When cubic Nb$_6$GaPb (Pm$\bar{3}$) is calculated with r2SCAN, the density is 9.51 g/cm³, the energy above competing phases is 57 meV/atom, the cohesive energy is 5.61 eV/atom and the states at Fermi level is 1.11 per eV per atom. When PbO (phase not stated) is measured, the cohesive energy is 661.5 kJ/mol (standard enthalpy of atomisation at 298 K). When PbO (red, P4/nmm) is measured, the density is 9350 kg/m³ (298 K). When rhombohedral lead monoxide (PbO) (R$\bar{3}$) is calculated with PBE, the density is 7.04 g/cm³, the energy above competing phases is 65 meV/atom and the cohesive energy is 4.06 eV/atom. We ran r2SCAN on CdBrF (P4/nmm) and found that its density is 5.92 g/cm³, its energy above competing phases is 70 meV/atom and its cohesive energy is 2.80 eV/atom. When tetragonal KCu$_2$Te$_2$ (I4/mmm) is calculated with PBEsol, the density is 5.65 g/cm³ and the states at Fermi level is 0.33 per eV per atom.